Simulation summary

Mn$_{2}$CoNi$_{2}$ (I4mm); MACE-MPA-0 (machine-learned potential); E$_{f}$ 0.01 eV/atom
TiSnSSe$_{3}$ (P3m1); SevenNet-l3i5+D3(BJ) (machine-learned potential); E$_{f}$ -0.78 eV/atom
AlPbTe (R$\bar{3}$m); DFT (LDA); E$_{f}$ -0.01 eV/atom
TiNb$_{3}$Ru$_{8}$ (P$\bar{4}$m2); MACE-MPA-0 (machine-learned potential); E$_{f}$ -0.06 eV/atom
Sc2GaN3 (P-3m1); PET-MAD-S 1.6 (machine-learned potential); E$_{f}$ -1.54 eV/atom
Be5Hf (P6/mmm); DFT-PBE; E$_{f}$ -0.23 eV/atom
YGe2TaO6 (Fm-3m); MACE-MPA-0 (machine-learned potential); E$_{f}$ -2.01 eV/atom
Zr$_{2}$S$_{3}$Se (P$\bar{3}$m1); MACE-MPA-0+D3(BJ) (machine-learned potential); E$_{f}$ -1.57 eV/atom